DFT results

Within PBEsol + non-self-consistent spin-orbit coupling on rescaled r²SCAN geometries, a suspended (111)-oriented film, 0.39 nm in thickness, of cubic TaC in Fm-3m, no. 225 (conduction along [1-21] at 300 K, 3 layers of atoms, each face ending in tantalum) (remark: not checked against measurements) is found to have a width-normalized ballistic conductance at ΔE_F = -0.2 eV of 5.80 G₀/nm, a width-normalized ballistic conductance at ΔE_F = -0.1 eV of 5.04 G₀/nm, a width-normalized ballistic conductance at ΔE_F = +0.1 eV of 4.58 G₀/nm and a width-normalized ballistic conductance at ΔE_F = +0.2 eV of 4.28 G₀/nm.

Ge diffusing by the vacancy mechanism in hexagonal NbB2 in P6/mmm, no. 191 (Nb-site substitutional–vacancy pair, vacancy also on the Nb site) was studied in optB86b-vdW on r²SCAN geometries (remark: not checked against measurements), where its vacancy–solute binding energy, positive for attraction equals 0.13 eV.

Within r²SCAN+rVV10, the etch step (*N)Si(OH)3 + H2O(g) → *NH + Si(OH)4(g) (H2O breaking the last Si-N back bond, with a neighbouring group of the surface as the proton's relay; once the site has reacted with 2 H2O) on amorphous Si3N4 with 4.3 NH2 and 4.3 NH per nm² (at the Si that starts bonded to O at 1.62, O at 1.64, O at 1.64 and N at 1.75 Å, whose 1.75 Å bond breaks, 1.16 nm² cell) (remark: not checked against measurements; one patch of a glass that a learned potential made; one site of one small amorphous model; the surface is metastable, as it has a lower form) is found to have a ΔE_ads prior to reaction (< 0 when bound) of -0.59 eV.

Within HSE06 hybrid DFT, a complex of Hf replacing Zr and Ge replacing Zr (Hf_Zr–Ge_Zr) in monoclinic ZrO2 in P21/c, no. 14 (charge +1, spin 1/2, about C1 symmetry, nucleus: Hf with 7 O at 2.02 to 2.26 Å, part of the defect, 2.13 Å from the atom with the most spin) is found to have a ∫(ρ↑ − ρ↓) dV over the atom's Voronoi cell of -0.014 electrons, a local s-channel spin population (PAW-sphere projection) of -0.001 electrons, a N_p↑ − N_p↓ in the atom's PAW sphere of -0.001 electrons and an integrated d spin density inside the atomic PAW sphere of -0.013 electrons.

Within r²SCAN+rVV10//rev-vdW-DF2, the decomposition of surface-bound CoCl2 to surface-bound CoCl and Cl on Si-terminated CoSi2(111) bearing an Cl precoverage of 9.0 per nm² (surface cell area 1.12 nm²) (remark: the same calculation in rev-vdW-DF2 missed its lab check on clean surfaces' barriers; the surface itself rearranges; the layer rearranges into a higher form than its reference, and a lower one may exist; an adsorbed state may be short-lived; the saddle has no imaginary mode on a rigid slab; may include a further rebuilding of the surface; the saddle is mainly another motion than the bond's breaking; the reactant is unbound in this method, so this means little) is found to have an activation energy from the adsorbed reactant of 0.17 eV.

Within DD-r²SCAN, Sn replacing Al (Sn_Al) in rhombohedral LaAlO3 in R-3c, no. 167 (net magnetization 1 μB (q = 0), 0 μB (q = -1)) (remark: one charge is never the lowest (negative U)) is found to have a total mass-weighted distortion ΔQ (0/-1) of 3.10 amu^½ Å and a largest single-atom relaxation between charge states 0 and -1 of 0.30 Å.

A Cl substitutional (Cl_Si) in diamond cubic Si in Fd-3m, no. 227 (charge 0, spin 1/2, about C1 symmetry, nucleus: Si with 4 Si at 2.35 to 2.36 Å, 3.65 Å from the atom with the most spin) was studied in PBEsol on HSE06 geometries (remark: may be spin-contaminated; the isotropic part lacks core polarization), where its isotropic HFCC of ²⁹Si equals -18.6 MHz and its anisotropic part b of the silicon-29 hyperfine interaction (where A∥ = a + 2b) equals -1.62 MHz.

Within HSE06 on r²SCAN geometries, an In atom (bonded to 6 O; 3.70 Å from the defect) at an O vacancy with one H 2.1 Å away (charge -1; as H on metal; the missing O was bonded to 3 In and 1 Zn; the metals nearest to the vacant site are Zn at 1.7 Å, In at 1.7 Å, In at 2.1 Å, In at 2.6 Å and Zn at 3.6 Å) in amorphous 2:1:2 indium-gallium-zinc oxide (remark: such values missed their lab check, which had only other elements; a learned potential made the glass; it may ionize in a larger cell; metals trap two of the electrons, and in HSE06 such forms are almost never as stable as charge +1) is found to have a ¹¹⁵In quadrupolar coupling constant C_Q of 201 MHz.

Ga on Zn's site next to a vacancy of Zn in wurtzite ZnO in P63mc (net spin 1 μB at charge 0 and 0 μB at charge -1) was studied in HISS + one-dimensional multiphonon theory with HSE06 coupling (remark: from an extrapolated curve; near or past the s-wave limit, so it only shows fast capture; depends on where the coupling is taken; such values missed their lab check badly, and real capture can be far faster), where its hole-capture cross section of the -1 charge state at room temperature, direct multiphonon process equals 2.9e-13 cm².

Within r²SCAN-D4/SMD//B3LYP-D4, the aqueous cleavage of the Ge-Ge bond of Ge(GeH3)(OH)F-GeH3 (a cluster model of germanium) by HF (3 further explicit waters, etchant at 1 mol/L, associative path) (remark: this method missed its lab check; ωB97M-V's barriers for Ge and SiGe are far above those from measured etch rates) is found to have a largest free energy barrier at 25 °C measured from the reactants or any preceding minimum of 131.9 kJ/mol and a lg(k/s⁻¹) per bond from Eyring theory at 25 °C and c(etchant) = 1 mol/L of -10.3.

a near-interfacial O vacancy in the HfO2/InP(001) heterostructure (In-terminated substrate) (0.3 Å into the amorphous HfO2 from interface 1, the upper cation-terminated (001) face of InP against HfO2, at a site bonded to 1 Hf + 2 In) was studied in HSE06 hybrid DFT (remark: one site in one model; one charge is only metastable; includes a wider rearrangement of the stack; not converged with the cell's size; a lower structure may be missing; this method missed its lab check; includes rebonding), where its vertical trap level above E_V of InP, charge state +1 → +2 equals 0.37 eV, its lattice relaxation energy following the vertical +1 → +2 transition equals 1.66 eV and its mass-weighted distortion ΔQ (+2/+1) equals 19.8 amu^½ Å.

Within r²SCAN molecular dynamics, the recoil ejection of O from the surface of initially bare cubic TaN(100), then modified (N replaced by O: 7.8 per nm²) (kick along the outward normal to the O atom, which has 2 O-Ta bonds to the surface and is outermost, 0.77 nm² cell at 0 K) (remark: not checked against measurements) is found to have an energy threshold for recoil-induced ejection (E_thr) of 9.03 eV and a threshold recoil energy as a multiple of the removal energy without relaxation of 1.04.

Within DD-PBE0 on HSE06 geometries, a complex of Si replacing Hf and F replacing O (Si_Hf–F_O) in ordered Hf0.5Zr0.5O2 in Pc, no. 7 (ferroelectric orthorhombic phase with alternating (001) planes of Hf and Zr, q = 0, S = 1/2, at the O site neighboring 2 Hf and 1 Zr at 2.11 Å on average, near-C1 symmetry) (remark: this charge is never the stable one) is found to have a total fluorine spin population of 0.04 electrons, a total hafnium spin population of 0.02 electrons, a total oxygen spin population of 0.31 electrons, a total silicon spin population of 0.59 electrons and a total zirconium spin population of 0.04 electrons.

Within r2SCAN meta-GGA, Pd substituting for Ru in amorphous Ru50Zr50 (unweighted average over sites) (remark: this method missed its lab check; a learned potential made the glass; sites were chosen for an easy hop of the host's atom) is found to have an activation energy offset from ruthenium self-diffusion by vacancy hopping (migration energy difference minus vacancy binding energy) of -0.17 eV.

interstitial nitrogen near the interface of SiO2 on Si3N4 (1.1 Å past interface 2 into the amorphous SiO2, for q = +1 bound to 1 N + 1 Si, for q = -3 bound to 3 Si) was studied in TASK (remark: one site in one model; shallow levels aren't counted; includes a wider rearrangement of the stack; the defect moves or rebonds away from this site), where its most stable defect charge state with the Fermi energy at the amorphous Si3N4 valence-band edge equals -1 e and its equilibrium defect charge in the n-type limit, E_F = E_C of amorphous Si3N4 equals -3 e.

Within r2SCAN meta-GGA, Al on Ga's site next to B on Ga's site in wurtzite GaN in P63mc (charge +1, Cs symmetry, local vibrational mode: the highest of 10 found about its light atoms) (remark: further local modes may be missing) is found to have a proportion of the vibrational mode's kinetic energy localised on the boron of the defect of 0.67, a fraction of the mode's kinetic energy on an N atom 1.53 Å from the defect's B (larger fraction of 2 such atoms) of 0.14, a fraction of the mode's kinetic energy on an N atom 1.53 Å from the defect's B (smaller fraction of 2 such atoms) of 0.12, a mode kinetic energy fraction on N at 1.54 Å from the defect's B of 0.02 and an inclination to the c axis of the motion of the boron atom in the defect of 90 deg.

Within r²SCAN-D4//ωB97X-D3(BJ), the gas-phase ion-pair formation e⁻ + Mg(NHMe)(NEtMe) → Mg(NEtMe)⁻ + NHMe⁺ (rearranged) + e⁻ (remark: not checked against measurements) is found to have a thermochemical threshold at 0 K of 8.09 eV.

Within RPBE, a single Al adatom at a densely packed step edge of Au(100) (remark: a lower site may have been missed) is found to have an E_step − E_terrace (adatom at the lower step edge) of -0.038 eV.

Cl trapped at a vacancy in Ag in Fm-3m (vacancies in equilibrium, under 1 bar each of HCl and H2, if no compound forms) was studied in PBEsol on rescaled r²SCAN geometries (remark: not checked against measurements), where its log₁₀ solubility of Cl (Cl/host atomic ratio) at 100 °C equals -18.4, its log₁₀ solubility of Cl (Cl/host atomic ratio) at 400 °C equals -11.9 and its log₁₀ solubility of Cl (Cl/host atomic ratio) at 800 °C equals -8.9.

Within B3LYP-D4/C-PCM, the first saddle point on the reaction path for Sn–O bond rupture by H3PO4 in water-solvated Sn(OH)3-OSn(OH)3 (cluster model for SnO2) (3 further explicit waters, etchant at 1 mol/L, a path on which the metal first binds the new group; at this point: Sn-O forms and H transfer) (remark: the vibrations don't confirm a saddle) is found to have a magnitude of the imaginary wavenumber of 30 cm-1 and an angle between the forming bond and the leaving-group bond of 73 deg.

Within r2SCAN meta-GGA, an O atom (bonded to 1 Ga and 2 Zn at 1.84 to 1.94 Å) in amorphous In-Ga-Zn oxide (In:Ga:Zn = 1:3:6) (defect-free, quenched sample 7) (remark: such values missed their lab check; a learned potential made the glass) is found to have a ¹⁷O quadrupole coupling constant (C_Q) of 3.16 MHz and a η (EFG) of 0.39.

Interstitial Ge (Ge_i) in hexagonal MoP in P-6m2, no. 187 was studied in RPBE on r²SCAN geometries (remark: not checked against measurements; it pushes an atom of P off its site), where its heat of solution of Ge from bulk germanium equals 5.61 eV.

Within r²SCAN+rVV10, TiO2 in the rutile structure with Ti partially replaced by La and Sb (1 and 1, respectively, in 16 formula units) (relaxed to zero stress, lowest-energy configuration sampled, SG P1) (remark: not checked against measurements; the rutile cell is partly reconstructed; the rutile cell can't hold a distortion that may lower it) is found to have a relative contribution of O orbitals to the VB edge of 0.98, a fractional contribution of titanium to the conduction band edge of 0.88 and a fractional contribution of oxygen to the conduction band edge of 0.09.

Within r2SCAN meta-GGA, yttrium-doped wurtzite AlN (8.33% of cation sites) (uniform switching path through layered-hexagonal, (0001) film, ε_biax = -1%, one quasirandom Al44Y4N48 cell) (remark: not checked against measurements) is found to have a transition-state energy for polarization switching, relative to the initial polar state of 486.8 meV per formula unit and a ΔE(reversed − initial), same dopant site occupancy of 0.6 meV per formula unit.